{"formula": "rock-salt strontium oxide", "sg": "Fm-3m, No. 225", "case": "strained +1.2% in shear between [001] and [110]", "xc": "WC", "energy relative to the unstrained cell [meV/atom]": 0.412, "shear stress [GPa]": 0.658}
{"formula": "orthorhombic AlAuS2", "sg": "Pccm, No. 49", "xc": "MACE-MPA-0+D3(BJ) (machine-learned potential)", "bulk modulus [GPa]": 37}
{"formula": "cubic AuInMg2", "sg": "Fm-3m, No. 225", "xc": "PBEsol", "energy of formation [eV per atom]": -0.31}
{"formula": "orthorhombic P2Sc3Se", "sg": "Immm, No. 71", "xc": "HSE06", "density of states within about 0.2 eV of the Fermi level [states/eV per atom]": 0.234}
{"formula": "tetragonal BaFMnP", "sg": "P4/nmm, No. 129", "xc": "optPBE-vdW", "net moment [μB per atom]": 0.35}
{"formula": "orthorhombic AlV2", "sg": "Cmcm, No. 63", "case": "P = 6 GPa", "xc": "PBEsol", "remark": "without LO-TO splitting", "top optical phonon [cm⁻¹]": 412}
{"formula": "hexagonal CGaZr2", "sg": "P6_3/mmc, No. 194", "xc": "PBEsol", "resistivity at 300 K [μΩ cm]": 24.9}
{"formula": "Cr4C5", "sg": "I4/m", "xc": "r2SCAN", "volume [Å³ per atom]": 8.7}
{"formula": "γ-triphosphorus pentanitride", "case": "-2% axial strain in the [100] direction", "xc": "PBEsol", "energy relative to the unstrained cell [meV/atom]": 10.20, "uniaxial stress, positive in tension [GPa]": -17.62}
{"formula": "GaSb", "sg": "R-3m", "xc": "HSE06", "remark": "doubtful: it includes the strain energy of another functional's geometry", "energy relative to the zinc blende structure [meV/atom]": 90.64}
{"formula": "RhCu", "sg": "P4/nmm", "xc": "optB86b-vdW", "volume [Å³ per atom]": 12.8}
{"formula": "LiN3", "sg": "C2/m", "xc": "r2SCAN+D3(BJ)", "volume [Å³ per atom]": 10.5}
{"formula": "In2GaN3", "sg": "P-3m1", "case": "+0.75% uniaxial strain along [0001]", "xc": "PBEsol0", "computed band gap [eV]": 2.07}
{"formula": "3R-molybdenum diselenide", "case": "+1.5% axial strain in the [1-100] direction", "xc": "optB86b-vdW", "energy relative to the unstrained cell [meV/atom]": 2.180, "uniaxial stress, positive in tension [GPa]": 2.340}
{"formula": "orthorhombic CN2Nb3", "sg": "Amm2, No. 38", "xc": "r2SCAN", "density of states within about 0.2 eV of the Fermi level [states/eV per atom]": 0.234, "Drude plasma energy (mean over directions) [eV]": 3.494, "resistivity times mean free path, ρλ (mean over directions) [10⁻¹⁶ Ω m²]": 20.86}
{"formula": "rhombohedral BiSSb3Te5", "sg": "R3m, No. 160", "xc": "optB88-vdW", "computed band gap [eV]": 0.20}
{"formula": "tetragonal SeO2 (selenium dioxide)", "sg": "P4_2/mbc, No. 135", "case": "strained +2.25% in shear between [110] and [001]", "xc": "HISS", "computed band gap [eV]": 5.86}
{"formula": "Ta2WCu", "sg": "Fm-3m", "xc": "PET-OMat-S (machine-learned potential)", "energy of formation [eV per atom]": 0.11}
{"formula": "Lu2AsBi", "sg": "R-3m", "case": "+1.2% biaxial strain in the (0001) plane", "xc": "HSE06", "lowest optical phonon at the zone centre (negative if imaginary) [cm⁻¹]": 81.82}
{"formula": "rhombohedral Cl6InLiNa2", "sg": "R3, No. 146", "xc": "PBEsol", "shear modulus (Hill average) [GPa]": 8.16, "Young's modulus (Hill average) [GPa]": 20.72, "elastic constant C11 [GPa]": 35.02, "elastic constant C12 [GPa]": 12.27, "elastic constant C13 [GPa]": 6.58, "elastic constant C33 [GPa]": 20.63}
{"formula": "monoclinic N2Sr2Zn", "sg": "C2/m, No. 12", "xc": "r2SCAN", "computed smallest direct gap [eV]": 0.701}
{"formula": "hexagonal SiC (silicon carbide)", "sg": "P-6m2, No. 187", "case": "-0.5% axial strain in the [11-20] direction", "xc": "ωB97X", "computed smallest direct gap [eV]": 7.363, "experimental value": "unstrained SiC (3C, F-43m): smallest direct gap = 6.0 eV (298 K)"}
{"formula": "monoclinic Cu5Pt", "sg": "P2/m, No. 10", "xc": "HSE06", "density of states within about 0.4 eV of the Fermi level [states/eV per atom]": 0.222}
{"formula": "hexagonal CsLiTe", "sg": "P-6m2, No. 187", "xc": "MGGAC", "remark": "doubtful", "hole mass (harmonic mean over directions) [m_e]": 0.974}